First-principles data

r2SCAN predicts that a (110)-oriented surface of Ru2FeAl in No. 225 (terminated by Ru2FeAl over Ru2FeAl) has a WF of 4.79 eV.
r2SCAN predicts that a (100)-oriented surface of CaIn5O8 in No. 216 (terminated by half a layer of In over 2 O) has a WF of 3.82 eV.
r2SCAN+rVV10 with HSE06 band edges predicts that As on Se's site in CdIn4As4Se in R3m has an E(0/−) - E_VBM of 0.04 eV and an E_CBM - E(0/−) of 0.39 eV.
r2SCAN+rVV10 with HSE06 band edges gives a missing Hg atom in α-HgS (Δμ at the growth limit of lowest defect ΔHf) an E_f(q = +2, EF = E_VBM) of 0.07 eV, an E_f(q = +1, EF = E_VBM) of 1.34 eV, an E_f(q = 0, EF = E_VBM) of 1.77 eV and an E_f(q = -2, EF = E_VBM) of 3.60 eV.
r2SCAN+rVV10 with HSE06 band edges predicts that H at an interstitial site in TiGeTe6 in No. 12 has an E(+/−) - E_VBM of 0.40 eV and an E_CBM - E(+/−) of 0.16 eV.
DD-RSH-CAM predicts that a missing Ba atom in Ba2InGaO5 in No. 74 (remark: further charges may be stable) has an E(2+/+) - E_VBM of 0.64 eV, an E_CBM - E(2+/+) of 3.49 eV, an E(+/−) - E_VBM of 0.85 eV, an E_CBM - E(+/−) of 3.28 eV, an E(−/2−) - E_VBM of 1.25 eV and an E_CBM - E(−/2−) of 2.88 eV.
r2SCAN predicts that a (100)-oriented surface of Y2RhB10 in No. 55 (terminated by half a layer of B over 2 B) has a WF of 4.16 eV.
r2SCAN predicts that a (010)-oriented surface of NiPt5 in No. 65 (terminated by 2 Pt over NiPt) has a magnetic moment within the atomic spheres of the uppermost Ni atoms of 1.22 Bohr magnetons.
r2SCAN predicts that a neutral Cu vacancy in chalcopyrite CuAlS2 in I-42d (Cu-rich) has an energy of formation of 0.74 eV.
r2SCAN+rVV10 gives a (011)-oriented surface of La3InTe2 in No. 71 (terminated by half a layer of La over Te, La and In) a perpendicular relaxation of the outermost lanthanum atoms away from the slab's central plane of -0.36 angstrom.
r2SCAN+rVV10 with HSE06 band edges predicts that a Li substitutional on Mg in MgInAlTe4 in No. 82 (Δμ at the growth limit of lowest defect ΔHf) (remark: further charges may be stable) has an E_form (EF at midgap) of 0.14 eV.
r2SCAN predicts that a (011)-oriented surface of CuCrZrS4 in No. 74 (terminated by half a layer of Cr over Cu) has a directionally averaged tensile surface stress of -0.5 N/m.
r2SCAN+rVV10 gives a (10-1)-oriented surface of KGdGeS4 in No. 4 (terminated by Gd over S) a surface energy γ of 0.48 J m⁻².
r2SCAN on a learned potential's paths gives Ge hopping between interstitial positions in TiNiGe in No. 62 (path: the easiest) a diffusion barrier of 0.99 eV.
r2SCAN gives a (001)-oriented surface of Zr3Co in No. 63 (terminated by Zr over ZrCo) a WF of 2.99 eV.
r2SCAN gives a neutral missing Se atom in ordered MgSe0.8S0.2 in No. 71 (4j site at (0.5, 0, 0.3), Se-rich conditions) an energy of formation of 4.42 eV.